Calculated properties

Task: estimate the HISS result for a neutral Zr_i center in Zr2Ir3PtSi4 [P-4m2] (30-atom host supercell).
Answer: DOS within ~0.4 eV of EF 0.230 states/eV per atom

Q: What does LDA give for Zr2VTe6 [C2/m]?
A: The net magnetic moment μ is 0.16 Bohr magnetons per atom.

Task: estimate the r2SCAN+SOC result for BaPd4B [Pnma] (remark: doubtful: it includes the strain energy of another functional's geometry).
Answer: formation enthalpy -0.53 eV per atom

Q: What does optB88-vdW give for a Bi_Sb center in MgCuSb [Pnma] (1 in every 16 substituted)?
A: The DOS within ~0.4 eV of EF is 0.141 states/eV per atom.

Task: estimate the rVV10 result for Ge2PtSe2Te2 [C2/m].
Answer: formation enthalpy -0.23 eV per atom

Q: What does r2SCAN+SOC give for the (1 1 0) LaTa2Ru3 surface [P4/mmm] (film 4.4 angstroms in thickness)?
A: The E_vac − EF is 3.76 eV.

Task: estimate the rVV10 result for TaSiTe [P4/nmm].
Answer: computed energy band gap 0.00 eV

Q: What does r2SCAN+rVV10 give for Co8NiPt2 [Cm]?
A: The DOS within ~0.4 eV of EF is 0.841 states/eV per atom, the near-EF spin polarization is -69.82 % and the largest on-site spin moment is 2.056 μ_B.